First-principles data

At the N12 level, Rb2PbCl4 (C2/m) (remark: doubtful: it relaxed to a cell whose proportions differ from the given one's by over 8%) shows an E_form of -1.57 eV/atom.

According to r2SCAN meta-GGA, trigonal Hg3Cd5S7Se (No. 156) (same cell size and shape as Hg3Zn5S7Se) has a calculated E_g^dir of 0.632 eV.

According to TM, purple gold (AuAl2) (under uniaxial strain of -2% in the [110] direction) has an electronic DOS in a window of about ±0.2 eV centered on the Fermi energy of 0.302 states/eV per atom, a mean Fermi speed of 10.70 10⁵ m/s, a total energy per atom referenced to zero strain of 1.763 meV/atom and a uniaxial stress (+ tensile, − compressive) of -1.687 GPa.

At the r2SCAN meta-GGA level, triclinic HfTiZr2O2 (No. 1) (at a pressure of 4.5 GPa) shows a lattice parameter along the a axis of 5.963 Å, a cell parameter along the b axis of 5.966 Å, a cell parameter along the c axis of 6.314 Å, a mass density of 8.374 g cm⁻³, a mean nearest-neighbor separation of 2.220 Å and a shortest Zr–neighbor distance in the first coordination shell of 2.239 Å.

According to DFT (PBEsol), tetragonal Ti2Pt8Zn3InGa2 (No. 139) has a cell volume per atom of 14.8 Å³/atom.

At the TM level, Hf3TiP4 (P-6m2) (P-6m2 order with 50% unlike pairs) shows an electronic DOS in a window of about ±0.4 eV centered on the Fermi energy of 0.313 states/eV per atom.

At the HSE06 hybrid DFT level, cubic Y2Si2O7 (No. 227) (under uniaxial strain of +1% in the [110] direction) shows a calculated E_g^dir of 6.755 eV.

According to SevenNet-0 (machine-learned potential), monoclinic Zr2NiS4 (No. 8) (under uniaxial strain of -1.5% in the [010] direction) has a cell volume per atom of 19.4 Å³/atom.

According to PET-OMat-S (machine-learned potential), tetragonal Fe2Ni12GaGe (No. 139) (remark: without LO-TO splitting) has a top zone-centre optical mode of 288 cm⁻¹.

According to r2SCAN meta-GGA, hexagonal CoNiAs (No. 189) has an E_form of -0.11 eV/atom.

According to MACE-MPA-0 (machine-learned potential), orthorhombic La3Ag2NiGa2Sn (No. 46) has an E_form of -0.51 eV/atom.

According to r2SCAN meta-GGA, brannerite-type ZnV2O6 (C2/m) (+1% uniaxial strain along [001]) has a hole conductivity effective mass (directional harmonic mean) of 1.277 m_0, a total energy per atom referenced to zero strain of 0.182 meV/atom and a uniaxial stress (+ tensile, − compressive) of 0.839 GPa.